formula  space group  case  theory  result
Ti2Ge  I4/mmm  -  vdW-DF2  ΔEf -0.41 eV per atom
Zn₂HfSb  I-4m2, #119  -  GGA-PBEsol  D(E) averaged from about 0.2 eV below to about 0.2 eV above EF 0.342 states/eV per atom; average band velocity magnitude at EF 5.736 10⁵ m/s; Hill shear modulus 64.03 GPa; E_Hill 160.1 GPa; elastic constant C11 159.7 GPa; elastic constant C12 97.95 GPa
In5GaP5As  P3m1  -  GFN1-xTB (tight binding)  Hill shear modulus 23.35 GPa; E_Hill 62.68 GPa; elastic constant C11 98.58 GPa; elastic constant C12 51.55 GPa; elastic constant C13 44.52 GPa; elastic constant C33 117.5 GPa
InSc₂YN₄  I4/mmm, #139  -  PET-MAD-S 1.6 (machine-learned potential)  atomic volume 12.6 Å³ per atom
In₂SbBi  P-4m2, #115  -  r²SCAN  atomic volume 36.9 Å³ per atom
Ni₃Rh₂  Immm, #71  -  r2SCAN+rVV10  D(E) averaged from about 0.2 eV below to about 0.2 eV above EF 0.964 states/eV per atom; spin polarisation near the Fermi level -62.37 %; maximum spin magnetic moment on a single atom 0.953 μB
MoNb  Imma, #74  -  GGA-PBEsol  atomic volume 16.3 Å³ per atom
chalcopyrite silver gallium telluride  -  -3% biaxial strain in the (110) plane  r²SCAN  E_strain 13.50 meV per atom; average in-plane stress (tensile positive) -2.346 GPa
Pd3FeZn2  P4/mmm  -  HSEsol  atomic volume 13.8 Å³ per atom
Nb5W3  P4/mmm  -  r²SCAN  electrical resistivity at 300 K 10.3 micro-ohm cm
Cd₂TlKF₄Cl₂  I4mm, #107  at 1 GPa  RS-DDH+SOC  theoretical band gap Eg 4.80 eV
Zn₃HgBe₂O₆  P3m1, #156  -  r²SCAN  mass per unit volume 6.580 g/cm³; average nearest-neighbour interatomic distance 1.809 Å; lattice parameter a 3.050 Å; c 16.00 Å; average of the 4 shortest interatomic distances from the Be site 1.767 Å